## CGa4Cl6O (space group R3m), at 1 GPa
HSE06+D3 results
theoretical band gap Eg: 3.6 eV

## TiTa2W5 (space group Pm, No. 6)
r2SCAN meta-GGA results
theoretical band gap Eg: 0.0 eV

## PbCl2-type CdF2, (010) biaxial strain, ε = +2%
HSE06 hybrid DFT results
theoretical band gap Eg: 4.9 eV
experimental value: unstrained CdF2 (cubic fluorite, Fm-3m): band gap 8.0 eV

## Ca2PdZn2 (space group Immm, No. 71)
r2SCAN meta-GGA results
theoretical band gap Eg: 0.0 eV

## Sc2YAlN4 (space group Cm)
r2SCAN meta-GGA results
theoretical band gap Eg: 0.8 eV

## C14H18Au2Cl4N2 (space group C2/m, No. 12), (001) biaxial strain, ε = -0.75%
DFT-LDA results
theoretical band gap Eg: 1.4 eV

## Li2BaGeSTeSe2 (space group Cm, No. 8), constrained to the Li2BaSiSTeSe2 lattice
HSEsol results
theoretical band gap Eg: 1.9 eV

## Ga6P2BiSb3 (space group P3m1, No. 156)
DFT (PBEsol) results
theoretical band gap Eg: 0.0 eV

## In2GaP2As (space group Immm, No. 71), under an applied pressure of 5 GPa
HSE06 hybrid DFT results
theoretical band gap Eg: 0.0 eV

## Sc5PdSn4 (space group P4/mmm, No. 123)
HSE06 hybrid DFT results
theoretical band gap Eg: 0.0 eV

## Ga2P2SnO8 (space group P-3, No. 147), constrained to the In2P2SnO8 lattice
HSE06 hybrid DFT results
theoretical band gap Eg: 5.0 eV

## CaCu2Se2 (space group P-3m1, No. 164), constrained to the CaCu2S2 lattice
HSE06 hybrid DFT results
theoretical band gap Eg: 2.3 eV

## ordered Mg0.2Cd0.8S0.6Te0.4 (space group R3m, No. 160), constrained to the MgZn4S3Te2 lattice
HSE06 hybrid DFT results
theoretical band gap Eg: 1.2 eV

## AgIrS2 (space group P-3m1, No. 164), constrained to the NaIrS2 lattice
HISS results
theoretical band gap Eg: 2.0 eV

## In4Al2P5As (space group P3m1, No. 156), (0001) biaxial strain, ε = -1.6%
vdW-DF-C09 results
theoretical band gap Eg: 0.9 eV

## BaSrAgBi (space group F-43m), -1% biaxial strain in the (111) plane
HSE06 hybrid DFT results
theoretical band gap Eg: 0.2 eV

## Sb2NaTe4 (space group P3m1)
HSE06 hybrid DFT results
theoretical band gap Eg: 0.0 eV

## Ba3Mg2Cu2As4 (space group P-3m1, No. 164), +2% uniaxial strain parallel to [11-20]
DFT (PBEsol) results
theoretical band gap Eg: 0.2 eV

## hexagonal La2O3 (space group P-3m1), +3% shear strain between [1-100] and [0001]
PBEsol+D3(BJ) results
theoretical band gap Eg: 3.7 eV
experimental value: unstrained La2O3 (P-3m1): band gap 6.0 eV (approximate)

## V2CrC2 (space group Cmc21)
DFT-LDA results
theoretical band gap Eg: 0.0 eV

## Ti3VCrN5 (space group R3m, No. 160)
r2SCAN meta-GGA results
theoretical band gap Eg: 0.0 eV

## V3Mn4Si (space group R-3m, No. 166)
r2SCAN meta-GGA results
remark: doubtful
theoretical band gap Eg: 0.0 eV

## HfTi2GeO8 (space group Cmmm, No. 65)
MS1 results
theoretical band gap Eg: 2.3 eV

## C4H6 (space group C2/m, No. 12), (001) biaxial strain, ε = -1.5%
HISS results
theoretical band gap Eg: 6.6 eV

## ordered PbCdS1.5Se0.5 (space group R3m, No. 160), constrained to the Pb2Zn2S3Se lattice
DFT (PBEsol) results
theoretical band gap Eg: 0.4 eV

## Sc2InO (space group R-3m, No. 166), under an applied pressure of 4.5 GPa
DFT (PBEsol) results
theoretical band gap Eg: 0.0 eV

## Pb5GeO8 (space group P-1, No. 2), (001) biaxial strain, ε = +2%
HSE06 hybrid DFT results
theoretical band gap Eg: 3.2 eV

## Al7P4Sb3 (space group R3)
HSE06 hybrid DFT results
theoretical band gap Eg: 1.9 eV

## CrRu2Rh6 (space group C2/m, No. 12), (001) biaxial strain, ε = -1.2%
r2SCAN meta-GGA results
theoretical band gap Eg: 0.0 eV

## LiLa2RuO6 (space group P21/c), -1.2% biaxial strain in the (001) plane
DFT (PBEsol) results
theoretical band gap Eg: 0.2 eV

## Ca2BiInS5 (space group Cmc21, No. 36), under an applied pressure of 2 GPa
AM05 results
theoretical band gap Eg: 1.5 eV

## NbMoTe4 (space group Amm2, No. 38), ε = +1.6% along [100], all other strain components zero
HSE06 hybrid DFT results
theoretical band gap Eg: 0.0 eV